Simulation summary

- α-cristobalite SiO2(101) with 4.9 Cl per nm², etch step (*O)3SiCl + HF(g) + H2O(g) → (*O)2SiClF + *OH + H2O(g) (HF breaking the Si-O back bond, with H2O as the proton's relay), 1.63 nm² cell: r2SCAN+rVV10 (remark: not checked against measurements; a better way to the gas may need less; the product is barely a minimum) desorption energy of the gas-phase product 0.39 eV
- H/Si(100)-(2×1) with H-Si-Si-H dimers, etch step (*Si)2(*SiH)SiH + Br(g) → (*Si)2(*SiH)Si• + HBr(g) (Br• taking H), simulation cell of 1.18 nm²: r2SCAN+rVV10 (remark: not checked against measurements; the product is barely a minimum) desorption energy of the gas-phase product 0.30 eV
- otherwise bare β2(2×4)-reconstructed GaAs(001) surface, reaction Ga(C2H5)2* → GaC2H5* + H* + C2H4(g) (β-hydride elimination; the group's β H atom goes to a surface As atom that is two bonds from its site) at a threefold atom at the trench's edge and the dimer atom that it bears (Ga-H and As-Ga(C2H5)2), A = 2.55 nm² per surface cell: r2SCAN+rVV10 (remark: not checked against measurements) desorption energy of the gaseous product 0.49 eV
- β-Si$_{3}$N$_{4}$(0001) surface with 6.0 NH$_{2}$/nm² and 6.0 NH/nm², reaction N-H* + N-B(NH2)2* → (N)2B(NH2)* + NH3 (condensation; following N-H* + BCl3 → N-BCl2* + HCl and then N-BCl2* + NH3 → N-BCl(NH2)* + HCl and then N-BCl(NH2)* + NH3 → N-B(NH2)2* + HCl; the grafted B is bonded to one NH of the surface), in-plane supercell area of 1.50 nm²: HSE06-D3(BJ)//r2SCAN+rVV10 (remark: not checked against measurements; includes a rearrangement after desorption) desorption energy of the gas-phase product -0.09 eV
- hydroxylated anatase TiO$_{2}$(001) with 4.7 μ1-OH per nm², etch step *Ti + *OH + HI(g) → *Ti-I + H2O(g) (HI turning OH into H2O), surface area of 1.28 nm² per cell: RPBE//r2SCAN+rVV10 (remark: not checked against measurements; a better way to the gas may need less) product desorption energy 1.22 eV